DFT results

SiO₂/GaN (polar faces), Ga atom (bonded to 1 H at 1.88 Å and 4 N at 1.97 to 2.00 Å; bonded to the added H; 4.0 Å into the GaN from the interface at the N face (000-1) of GaN) at interstitial H (charge -1; 4.6 Å into the GaN from the interface at the N face (000-1) of GaN) in a stack / r²SCAN ΔSCF on HSE06 geometries (remark: atoms' shifts narrowly missed their lab check; one small model of the interface) / EB(Ga 2p, with defect) − EB(Ga 2p, same atom without defect): -0.66 eV
amorphous In-Ga-Zn oxide (In:Ga:Zn = 3:1:2), Ga atom (neighbours O at 1.84, 1.85 and 1.89 Å; H at 1.55 Å; nearest metal Ga at 3.00 Å; 1.55 Å from the defect) at an O vacancy holding one H (charge -1; as H on metal; the missing O was bonded to 2 In and 1 Ga; nearest metals Ga at 1.8 Å, In at 2.2 Å, In at 2.4 Å, Ga at 3.4 Å and Zn at 3.5 Å) / HSE06 ΔSCF on r²SCAN geometries (remark: not checked against measurements; a learned potential made the glass; it may ionize in a larger cell; metals trap two of the electrons, and in HSE06 such forms are almost never as stable as charge +1; without the cell's charged background, about 0.2 eV higher per unit of positive charge) / Ga 2p binding energy relative to the average for gallium in the defect-free film: -0.15 eV